DFT results

RuZn3Cd3 (C2/m); r²SCAN; average distance from Zn to its 10 nearest neighbors: 2.799 Å; average distance from Cd to its 10 nearest neighbors: 2.811 Å